{"formula": "tantalum niobium carbide Ta4NbC5", "case": "film with its surfaces parallel to the (100) planes, ~9 Å thick ({211} of the parent cubic lattice), outermost Ta replaced by Hf", "xc": "GGA-PBEsol", "density of states within about 0.2 eV of the Fermi energy [states/eV per atom]": 0.409}
{"formula": "intermetallic TiNiAl4 (010)", "sg": "Amm2, #38", "case": "thickness t = 7.8 Å", "xc": "DFT-LDA", "density of states within about 0.2 eV of the Fermi energy [states/eV per atom]": 0.603}
{"formula": "1T-CrTe2", "sg": "P-3m1, #164", "case": "nanosheet, 2-layer-thick film", "xc": "GGA-PBE", "density of states within about 0.2 eV of the Fermi energy [states/eV per atom]": 0.621, "spin polarization near EF [%]": 47.27, "largest atomic spin magnetic moment [μB]": 2.782}
{"formula": "face-centered cubic Au (001)", "case": "thickness t = 8.2 Å", "xc": "GGA-PBEsol", "density of states within about 0.2 eV of the Fermi energy [states/eV per atom]": 0.282}
{"formula": "Ni2Cu3", "sg": "R-3m", "case": "(10-11) surface, 8.7 Å film", "xc": "GGA-PBE", "density of states within about 0.2 eV of the Fermi energy [states/eV per atom]": 0.868, "spin polarization near EF [%]": -41.17, "largest atomic spin magnetic moment [μB]": 0.574}
{"formula": "PtPdNi2Si2", "sg": "P3m1", "case": "(11-20) surface, 7.7 Å film", "xc": "DFT-LDA", "density of states within about 0.2 eV of the Fermi energy [states/eV per atom]": 0.513}
{"formula": "calcium palladium arsenide CaPd2As2", "sg": "I4/mmm, #139", "case": "(100) surface plane, thickness t = 6.5 Å", "xc": "revPBE", "remark": "doubtful", "density of states within about 0.2 eV of the Fermi energy [states/eV per atom]": 0.405}
{"formula": "NiAs-type NiTe (10-10)", "case": "thickness t = 13.8 Å", "xc": "GGA-PBE", "density of states within about 0.2 eV of the Fermi energy [states/eV per atom]": 0.651}
{"formula": "titanium niobium carbide TiNbC2", "sg": "R-3m, #166", "case": "(10-10) surface plane, thickness t = 4.5 Å", "xc": "GGA-PBE", "density of states within about 0.2 eV of the Fermi energy [states/eV per atom]": 0.701}
{"formula": "TiGeSi", "sg": "P2/c", "case": "(001) surface, 8.6 Å film", "xc": "GGA-PBEsol", "density of states within about 0.2 eV of the Fermi energy [states/eV per atom]": 0.701}
{"formula": "SnSi2CGe2 (100)", "sg": "Imm2, #44", "case": "thickness t = 5.8 Å", "xc": "GGA-PBEsol", "density of states within about 0.2 eV of the Fermi energy [states/eV per atom]": 0.311}
{"formula": "W2GeSi3 (010)", "sg": "Amm2, #38", "case": "thickness t = 6.9 Å", "xc": "GGA-PBEsol", "density of states within about 0.2 eV of the Fermi energy [states/eV per atom]": 0.684}
{"formula": "Fe2SSe", "sg": "P4mm", "xc": "rev-vdW-DF2", "density of states within about 0.2 eV of the Fermi energy [states/eV per atom]": 0.630, "avg. Fermi velocity vF [10⁵ m/s]": 2.725}
{"formula": "TaVC", "sg": "P3m1", "case": "(11-20) surface, 7.5 Å film", "xc": "GGA-PBE", "density of states within about 0.2 eV of the Fermi energy [states/eV per atom]": 0.781}
{"formula": "intermetallic TaRu", "sg": "R-3m, #166", "xc": "GGA-PBEsol", "density of states within about 0.2 eV of the Fermi energy [states/eV per atom]": 1.177, "avg. Fermi velocity vF [10⁵ m/s]": 4.323}
{"formula": "TaSiC2 (11-20)", "sg": "R3m, #160", "case": "thickness t = 8.0 Å", "xc": "GGA-PBEsol", "density of states within about 0.2 eV of the Fermi energy [states/eV per atom]": 0.233}
{"formula": "hafnium zirconium nitride HfZrN2", "sg": "P-6m2, #187", "case": "(11-20) surface plane, thickness t = 9.4 Å", "xc": "GGA-PBE", "density of states within about 0.2 eV of the Fermi energy [states/eV per atom]": 0.512}
{"formula": "Au2InSb", "sg": "P21/m", "case": "(100) surface, 11.2 Å film", "xc": "PBE+D3(BJ)", "remark": "doubtful", "density of states within about 0.2 eV of the Fermi energy [states/eV per atom]": 0.378}
{"formula": "NiAs-type IrSn", "sg": "P63/mmc", "case": "(10-10) surface, 10.4 Å film", "xc": "r²SCAN", "density of states within about 0.2 eV of the Fermi energy [states/eV per atom]": 0.420}
{"formula": "strontium platinum silicide SrPtSi", "sg": "P2_13, #198", "case": "(001) surface plane, thickness t = 13.1 Å", "xc": "GGA-PBEsol", "density of states within about 0.2 eV of the Fermi energy [states/eV per atom]": 0.456}
{"formula": "intermetallic IrAl3 (11-20)", "sg": "R-3m, #166", "case": "thickness t = 8.6 Å", "xc": "r²SCAN+rVV10", "density of states within about 0.2 eV of the Fermi energy [states/eV per atom]": 0.434}
{"formula": "niobium hydride NbH", "case": "film with its surfaces parallel to the (001) planes, thickness ~8 Å, F replacing the outermost H atoms", "xc": "optB88-vdW", "density of states within about 0.2 eV of the Fermi energy [states/eV per atom]": 1.079}
{"formula": "FeNiB2", "sg": "Amm2", "case": "(010) surface, 5.6 Å film", "xc": "BLYP", "density of states within about 0.2 eV of the Fermi energy [states/eV per atom]": 0.501, "spin polarization near EF [%]": -25.93, "largest atomic spin magnetic moment [μB]": 1.785}
{"formula": "intermetallic Ti2RuCu (110)", "sg": "P4/mmm, #123", "case": "thickness t = 8.6 Å", "xc": "GGA-PBEsol", "density of states within about 0.2 eV of the Fermi energy [states/eV per atom]": 0.947}
{"formula": "WMo", "sg": "Cmmm", "xc": "GGA-PBEsol", "density of states within about 0.2 eV of the Fermi energy [states/eV per atom]": 0.539}
{"formula": "SiC (10-10)", "sg": "P6_3/mmc, #194", "case": "thickness t = 9.9 Å", "xc": "GGA-PBE", "density of states within about 0.2 eV of the Fermi energy [states/eV per atom]": 0.415}
{"formula": "MgLuLi2", "sg": "Fm-3m", "case": "(110) surface, 5.0 Å film", "xc": "GGA-PBE", "density of states within about 0.2 eV of the Fermi energy [states/eV per atom]": 0.979}
{"formula": "W2MoGeSi5 (010)", "sg": "Fmm2, #42", "case": "thickness t = 13.6 Å", "xc": "DFT-LDA", "density of states within about 0.2 eV of the Fermi energy [states/eV per atom]": 0.452}
{"formula": "W3Ge2Si4 (010)", "sg": "C2/m, #12", "case": "thickness t = 9.2 Å", "xc": "GGA-PBE", "density of states within about 0.2 eV of the Fermi energy [states/eV per atom]": 0.579}
{"formula": "TiPtSi2", "sg": "Pmn21", "xc": "r²SCAN", "density of states within about 0.2 eV of the Fermi energy [states/eV per atom]": 0.311}
{"formula": "Heusler LiPd2Ge (110)", "sg": "Fm-3m, #225", "case": "thickness t = 8.5 Å", "xc": "GGA-PBE", "density of states within about 0.2 eV of the Fermi energy [states/eV per atom]": 0.385}
{"formula": "tantalum niobium carbide Ta2Nb4C3", "sg": "C2/m, #12", "case": "(110) surface plane, thickness t = 11.9 Å", "xc": "DFT-LDA", "density of states within about 0.2 eV of the Fermi energy [states/eV per atom]": 0.555}